Computed values

According to HSE12+SOC, TiWCAs in P63mc has a density of states N(E) averaged over approximately E_F ± 0.2 eV of 0.304 states/eV per atom. According to r2SCANh, InAlB2P4 in Pmm2 has a computed minimum direct band gap of 1.236 eV. At the PBEsol level, HfTi4C4 in I4/m shows an elastic stiffness c33 of 502.4 GPa, an elastic stiffness c44 of 144.0 GPa, a ν_VRH of 0.203, an aggregate compressional wave velocity V_P of 8.021 km/s, a polycrystalline shear wave velocity of 4.897 km/s and a Θ_D (elastic) of 712.7 K. At the vdW-DF3-opt2 level, TiZn3 in P4/mmm (remark: doubtful) shows an average v_F of 4.957 10⁵ m/s.